Calculated properties

r²SCAN gives a Ga atom (with a share of the trapped electrons; neighbours O at 1.87, 1.91 and 1.96 Å; nearest metal In at 2.73 Å; 4.15 Å from the defect) at interstitial H (charge -1; as a hydroxyl; nearest metals Ga at 2.4 Å, Zn at 2.6 Å, In at 2.7 Å, In at 2.7 Å and Zn at 3.0 Å) in amorphous In-Ga-Zn oxide (In:Ga:Zn = 1:3:6) (remark: not checked against measurements; a learned potential made the glass; metals trap two of the electrons, and in HSE06 such forms are almost never as stable as charge +1; without the cell's charged background, about 0.2 eV higher per unit of positive charge; with the core hole its sign may differ) an initial-state ΔBE(Ga 1s) vs. the Ga mean in the defect-free film of 0.22 eV and an initial-state Ga 1s core-level binding energy shift relative to the same atom in the defect-free structure of -0.29 eV.
RPBE//r²SCAN+rVV10 gives the reaction HCl(g) → HCl(surface, split or whole) on rearranged form of amorphous SiO2 with free OH, after adsorbing 0.7 HCl per nm² (1.45 nm² cell) (remark: not checked against measurements; a rebuilt layer, which a real surface needn't reach; its edge-sharing tetrahedra may be unusually reactive; one patch of a glass that a learned potential made) a mean ΔE_rxn from zero up to this coverage of -1.03 eV.
r²SCAN+rVV10 gives GaEt3 adsorbed on fluorinated α-Al2O3(0001), with 15.3 bridging F per nm² (intact molecule, surface coverage 0.73 nm^-2) a net QTAIM charge of the adsorbate of 0.03 e and a VL shift upon adsorption of 0.02 eV.
r²SCAN gives the O–O complex (O_i–O_i) in beta-N4Si3 (P63/m, no. 176) (ground-state structure at each charge state q) (remark: the supercell may bias an open shell's anisotropy; not checked against measurements) a lowest principal value of the defect elastic dipole, q = -1, Fermi energy at the valence-band maximum (expansion positive) of 7.5 eV, an elastic dipole tensor, middle principal component, q = -1, EF at VBM, positive if the defect expands the lattice of 19.0 eV and a largest eigenvalue of the defect force-dipole tensor at charge -1, with the Fermi level at the valence band edge (positive when the defect expands the lattice) of 30.0 eV.
rev-vdW-DF2 predicts that the surface step CHCHCHC* ⟶ CHCHCH* + C* on the silicon-terminated (112) facet of tetragonal WSi2 (remark: the surface itself rearranges; the barrier may be too low, as DFT didn't follow the whole path; a much lower path may exist) has a C–C separation in the transition state of the bond undergoing scission of 2.34 Å, a ν‡ (magnitude of the imaginary frequency, fixed slab) of 122 cm-1, a q_Bader(ads) at the TS of -3.15 e and a ZPE difference between transition state and initial state of -0.07 eV.
r²SCAN-D4//PBE0-D3(BJ) gives the gas-phase reaction Ru(EtCp)(dmpd) + NH3 → Ru(dmpd)(NH2) + EtCpH (dmpd: 2,4-dimethylpentadienyl) (remark: not checked against measurements; the saddle lies below the separated products; the barrier from the reactants' complex may be much higher) a single-step enthalpy barrier at 298 K from separated reactants of 145.9 kJ mol⁻¹.
RPBE-D3(0) on r²SCAN+rVV10 geometries gives one CO2 molecule on free-standing monolayer h-BN with a triangular nine-atom hole (six B and three N) whose 9 rim atoms each carry one H (remark: r2SCAN+rVV10 missed its lab check on the few such cases measured; partly strain, at r2SCAN+rVV10's lattice constant) a translocation barrier measured from the physisorption minimum of 0.148 eV.
optB88-vdW//rev-vdW-DF2 predicts that the surface reaction CCHCHCHCO(ads) + O(ads) → CCHCCHCO(ads) + OH(ads) on Co(0001) (remark: not checked against measurements) has an energy of reaction with all species adsorbed separately of 0.42 eV.
RPBE predicts that W_Al at the (112)[1-10] symmetric tilt grain boundary in θ-CuAl2 (0.83 nm² per solute atom) (remark: not checked against measurements; the fracture surfaces are metastable) has a change in ideal work of separation per segregant atom, Rice-Wang thermodynamic model, segregant remaining at its as-fractured site (negative if embrittling) of 1.37 eV.
LAK on r²SCAN geometries gives an In atom (neighbours O at 2.17, 2.20, 2.21, 2.28 and 2.32 Å; H at 1.79 Å; nearest metal Zn at 2.93 Å; 1.79 Å from the defect) at interstitial H (charge -1; as H on metal; nearest metals In at 1.8 Å, Zn at 2.0 Å, In at 2.8 Å, In at 2.9 Å and Ga at 2.9 Å) in a-In–Ga–Zn–O with cation ratio In:Ga:Zn = 2:1:1 (remark: such values missed their lab check, which had only other elements; a learned potential made the glass; usually not the lowest form at this charge) a nuclear quadrupole interaction constant C_Q(¹¹⁵In) of -247 MHz and an asymmetry ηQ of the quadrupole coupling tensor of 0.59.
transition-state theory on rev-vdW-DF2//r²SCAN+rVV10 predicts that the reaction O-H* + Hf(NEtMe)4 → O-Hf(NEtMe)3* + HNEtMe (Hf(NEtMe)4 = tetrakis(ethylmethylamido)hafnium) at a full inhibitor layer of bis(dimethylamino)dimethylsilane (bound by SiMe2(NMe2)2 + H* → SiC4H12N* + C2H7N; 1.7 per nm²), less one molecule per cell, on amorphous HfO2 with 6.7 OH per nm² (1.19 nm² cell, gas at 10 Pa) (remark: not checked against measurements; crowded by its periodic images; one patch of a glass that a learned potential made; other bonds change too; with estimated vibrations) has an Arrhenius activation energy for reaction from the adsorbed state (250 °C) of 0.13 eV and a log10 of the first-order rate constant for reaction of the adsorbed species, in s⁻¹, at 250 °C of 8.1.
a collision-limit estimate on ωB97M-V//PBE0-D3(BJ) with Lindemann falloff gives the gas-phase reaction SiH(CH3)3 → Si(CH3)3 + H (remark: not checked against measurements) a log10 of the upper limit to the rate constant in s⁻¹ at 300 °C in 100 Pa of N2 of -19.5.
r²SCAN+rVV10 gives SiH2(NMe2)2 adsorbed on bare Rh(111) (intact molecule, surface coverage 1.01 nm^-2) (remark: at best metastable, as a reacted form is lower in r2SCAN+rVV10) a shortest H-Rh bond length between adsorbate and surface of 2.06 Å, a largest C-H bond length change upon adsorption of 0.035 Å, a largest Si-N bond length change upon adsorption of 0.019 Å and a largest C-N bond length change upon adsorption of -0.014 Å.
DFT-LDA gives wurtzite-type Al0.75Sc0.25N with magnesium substituted on 2.08% and hafnium on 2.08% of the cation sites (relaxed lattice parameters and positions (zero stress), one Al34Sc12HfMgN48 SQS, no configurational averaging) (remark: the same calculation in r2SCAN+rVV10 missed its lab check) a square of the thickness-mode electromechanical coupling factor kt of 20.1 %.
BEEF-vdW on rescaled rev-vdW-DF2 geometries predicts that Si-terminated ZrSi2(021) with one Zr atom 4.3 Å below the surface replaced by Mo (axes c < a < b) (remark: the same calculation in rev-vdW-DF2 missed its lab check on pure metals) has a substitutional formation energy E_form (Mo supplied by solid molybdenum, Zr removed to solid zirconium) of 1.73 eV and a ΔE_seg (this site minus the equivalent site at 4.6 Å depth) of -0.02 eV.
r²SCAN+rVV10 predicts that a Si dangling bond (backed by three N) near the interface of Si3N4 on the polar faces of GaN (1.0 Å into the amorphous Si3N4 from interface 2, the N face, (000-1), of GaN against Si3N4, total charge 0, reaction: Si-H + NH3 → Si-NH2 + H2) (remark: one path at one site in one model; not checked against measurements) has an E(initial) w.r.t. isolated passivated site (q = 0) + gas-phase NH3 of -0.13 eV, a transition-state energy ETS referenced to the isolated neutral passivated dangling bond and NH3(g) of 1.89 eV and a final-state energy EFS measured from the neutral passivated site and gas-phase NH3 at infinite separation of 0.70 eV.